Calculated properties

m-HfO2 (100) slab in vacuum (P21/c, 6 cation layers), H2O uptake: 2 per 27 Å² per face by r2SCAN+rVV10 (remark: not checked against measurements) -> mean surface M–(μ_4-O) bond distance 2.18 angstrom, average Bader charge on surface O atoms bonded to 4 cations -1.35 e, avg. M–OH bond length (surface OH, bound to 1 cation) 2.05 angstrom, mean QTAIM charge of surface OH with 1 nearest-neighbour cation -0.65 e, average metal–OH bond length of surface μ_2-OH 2.11 angstrom, average net charge from Bader analysis of surface OH attached to 2 metal centers -0.67 e
free-standing Hf0.5Zr0.5O2 slab (parent phase: polar orthorhombic Pca21, orientation: (111), cation layers: 4), polarization along c, alternating Hf and Zr planes, 1 F⁻ adsorbed on the positive surface and as many O replaced by F on the negative surface per 45 Å² cell by r2SCAN+rVV10 (remark: not checked against measurements) -> average M–O_4c bond length on the positive polar face 2.18 angstrom, mean QTAIM charge of O with 4 nearest-neighbour cations at the polarisation's positive face -1.35 e
free-standing ZrO2 slab (parent phase: polar orthorhombic Pca21, orientation: (111), cation layers: 5), polar axis [001], F-substituted surfaces, 2 O per 46 Å² on each face exchanged for 2 F apiece by r2SCAN+rVV10 (remark: not checked against measurements; it may have no barrier to the lower form; only metastable) -> mean cation–O bond length for 4-coordinate O on the negatively polarized surface 2.20 angstrom, mean atoms-in-molecules (AIM) charge per O atom bonded to 4 cations at the negative (P−) polar face -1.36 e
free-standing rock-salt (Fm-3m) MgO(110) slab with 10 cation layers, cell: 2×2, cell area: 50 Å², H2O uptake: 3 per face per cell by r2SCAN+rVV10 (remark: not checked against measurements; sensitive to the arrangement of H) -> mean M–(μ_4-O) bond distance on the face with the lower vacuum energy level 1.95 angstrom, mean net Bader charge of O with 4 nearest-neighbor cations at the face with the lower E_vac -1.62 e, average bond length of OH bonded to 2 cations on the surface with the lower vacuum level 1.98 angstrom, average Bader charge q(OH) at sites with 2 nearest-neighbour cations on the face of lower vacuum level -0.83 e, average bond length of OH bonded to 3 cations on the surface with the lower vacuum level 2.04 angstrom, average Bader charge q(OH) at sites with 3 nearest-neighbour cations on the face of lower vacuum level -0.86 e